DFT results

According to HSE, Br4Cl2Tl2W (space group No. 12) has a calculated minimum direct band gap of 1.37 eV. At the GW (G₀W₀@HSE06) level, InSb-I shows a calculated minimum direct band gap of 0.36 eV, a Z(VBM) of 0.76 and a renormalisation factor Z at the conduction-band minimum of 0.77. Experiment gives it a band gap of 0.18 eV (sphalerite, at Γ). At the HSE level, C14H15NO (space group No. 2) shows a calculated minimum direct band gap of 4.72 eV and a calculated Eg^SOC of 4.67 eV. At the r2SCAN+rVV10 level, KYSnBr6 (potassium yttrium tin bromide) (space group No. 163) shows a calculated minimum direct band gap of 3.88 eV and a calculated Eg^SOC of 3.68 eV. According to HSE, AuBr2Se6 (space group No. 2) has a calculated minimum direct band gap of 1.03 eV and a calculated Eg^SOC of 0.86 eV. At the HSE level, CuBe2GaSe4 (copper beryllium gallium selenide) (space group No. 121) shows a calculated minimum direct band gap of 2.82 eV and a calculated Eg^SOC of 2.71 eV. According to HSE, ZrTi3Se6 (zirconium titanium selenide) (space group No. 148) has a calculated minimum direct band gap of 0.49 eV. According to HSE, HgI2 (mercury iodide) (space group No. 36) has a calculated minimum direct band gap of 2.96 eV, a calculated Eg^SOC of 2.48 eV and a calculated lowest direct energy gap with spin–orbit effects of 2.67 eV. Experiment gives it a band gap of 2.39 eV (β). Experiment gives HgI2 (tetragonal (red), P42/nmc) a band gap of 2.1 eV (single crystal). According to HSE, SrLa2Fe2O7 (space group I4/mmm) has a calculated minimum direct band gap of 3.85 eV. At the HSE level, O4SiZn2-IV shows a calculated minimum direct band gap of 4.65 eV and a calculated Eg^SOC of 4.65 eV. Measurements on O4SiZn2 (willemite, R-3) find a band gap of 5.4 eV. According to HSE, Ca2Ag5F12 (calcium silver fluoride) (space group No. 2) has a calculated minimum direct band gap of 1.81 eV. According to HSE, Cl2Cs2I4Pa (space group No. 12) has a calculated minimum direct band gap of 3.23 eV. According to r²SCAN, Rb2K2V2O7 (rubidium potassium vanadium oxide) (space group No. 12) has a calculated minimum direct band gap of 3.87 eV. According to r2SCAN+rVV10, Na2CdTe2 (sodium cadmium telluride) (space group No. 72) has a calculated minimum direct band gap of 1.98 eV and a calculated Eg^SOC of 1.76 eV. According to HSE, C3H2F3N (space group No. 19) has a calculated minimum direct band gap of 8.06 eV and a calculated Eg^SOC of 8.06 eV. According to r2SCAN+rVV10, FrDyCdSe3 (francium dysprosium cadmium selenide) (space group No. 63) (remark: 4f levels left out) has a calculated minimum direct band gap of 2.53 eV, a calculated Eg^SOC of 2.40 eV and a calculated lowest direct energy gap with spin–orbit effects of 2.40 eV.